cubic CaCu6O8 (space group Fm-3m) by PBEsol+DMFT at 600 K, paramagnetic → mass enhancement by DMFT 2.75, electronic heat capacity coefficient γ by DMFT, per formula unit 54.2 mJ/(mol K²), largest instantaneous local moment along one axis by DMFT 0.87 μB, paramagnet's largest lasting local moment along one axis by DMFT 0.36 μB, paramagnet's gap by DMFT 0.0 eV
monoclinic SrN (space group C2/m) by DFT-r2SCAN → energy of formation -0.68 eV per atom
hexagonal NiPd5 (space group P-6m2) by DFT-r2SCAN → energy of formation 0.02 eV per atom
tetragonal Sc7HfO4N4 (space group P4/mmm) by DFT-r2SCAN → mean linear thermal expansion at 300 K in the full quasi-harmonic approximation by r2SCAN 8.2 10⁻⁶/K, share of the positive part of the expansion at 300 K that modes with a negative Grüneisen parameter cancel, by r2SCAN 0.00 %
rhombohedral ZnInAsTe (space group R3m) by r2SCAN+rVV10 → energy of formation -0.44 eV per atom
half-Heusler TiRhSb (space group F-43m) by DFT-r2SCAN → net moment 0.00 μB per atom
orthorhombic BaMgTe2 (space group Pnma) by r2SCAN+rVV10 → net moment 0.00 μB per atom
SrTiO (space group Amm2) by DFT-r2SCAN → density 4.54 g/cm³, energy above competing phases 205 meV/atom, cohesive energy 4.90 eV/atom, states at Fermi level 0.28 per eV per atom
orthorhombic BaMoS3 (space group Pnma) by DFT-r2SCAN → volume 22.5 Å³ per atom
GeIr2O7 (space group P-421m) by r2SCAN+rVV10 (remark: the magnetic order is undecided) → net moment 0.00 μB per atom
orthorhombic Tl2GeS3 (space group Cmc21) by DFT-r2SCAN → net moment 0.00 μB per atom
CoBi3 (space group P21/c), (010) surface by r2SCAN+rVV10 → surface energy 0.31 J/m²
tetragonal BaZrN2 (space group I-42d) by DFT-r2SCAN → net moment 0.00 μB per atom
orthorhombic AgPSe (space group Pnma) by r2SCAN+rVV10 → calculated band gap 0.00 eV
monoclinic Cu2NbSbO6(1 1 1) surface (space group C2/m) by DFT-r2SCAN → work function 5.68 eV
1T-FeTe2 (space group P-3m1) by r2SCAN+rVV10 → energy of formation -0.03 eV per atom [measured: FeTe2 (Pnnm): formation enthalpy -17.2 kcal/mol (298 K)]